Simulation summary

AlGa3P4 in P-43m, #215 by DFT (PBE) -> highest phonon frequency at q = 0 for the cell used in the calculation 416.3 cm⁻¹, energy of mixing ΔE_mix (reference states: AlP and GaP, both in space group F-43m) 1.635 meV atom⁻¹
MnP-type nickel monosilicide in Pnma, #62, Al at the Si position (AlSi), 1 in 16 by DFT (r2SCAN) (remark: doubtful: the k-mesh, or the interpolation on it, may be too coarse) -> unit-cell edge length a 5.117 Å, b 3.357 Å, cell parameter along the c axis 5.562 Å
PtNiSi2(010) in Pmc21, #26, 17.6 Å film by DFT-LDA -> electron work function 4.8 eV
AgTaS3 in Cmcm, #63 by rev-vdW-DF2 (remark: doubtful) -> density of states within about 0.2 eV of the Fermi energy 0.031 states/eV per atom
CdZnSSe in P3m1, (11-20) surface, 4.1 Å film by PET-OMat-S (machine-learned potential) -> surface energy σ 0.2 J m-2
W2Si3Ge(010) in Amm2, #38, 4.6 Å film by DFT (PBE) -> surface energy σ 2.0 J m-2
Ga2AlP2As in Imm2, #44 by DFT (PBE) (remark: doubtful) -> electron effective mass m* 0.33 m₀
Pb4Hf2ZrSnO12 in Amm2, #38 by DFT (PBEsol) -> cell volume per atom 14 Å3/atom
hafnium titanate in Pmma, #51 by hybrid DFT (HSE06) -> theoretical Eg (direct) 3.668 eV
AuIn4(110) in Ccce, #68, 11.1 Å film by WC (remark: doubtful: it includes the strain energy of another functional's geometry) -> surface energy σ 0.6 J m-2
GeSn2SiO8 in P3, #143 by DFT (PBE) (remark: doubtful: the cell and its end members may not have kept one structure) -> energy of mixing ΔE_mix (reference states: GeSi3O8 and GeSn3O8, both in space group P3) 0.941 meV atom⁻¹
L12 ScIr3 in Pm-3m, (111) surface, 4.5 Å film by DFT (r2SCAN) -> electron work function 4.3 eV
In3Al2As5(11-20) in R3m, #160, 4.2 Å film by HSE03 -> theoretical band gap 2.2 eV
InAlSeTe in P3m1, #156 by rev-vdW-DF2 -> unit-cell edge length a 4.056 Å, cell parameter along the c axis 17.12 Å
Ni4GeSi3 in Pm, #6, neutral antisite Si on the Ge sublattice (SiGe), 32-atom cell, from the pure elements by DFT (PBEsol) (remark: doubtful: it includes the strain energy of another functional's geometry) -> E_form -0.4 eV
rock-salt hafnium nitride(001) in Fm-3m, #225, 6.8 Å film by DFT-LDA -> electron work function 2.6 eV; vs observed: HfN (Fm-3m): work function 3.7 eV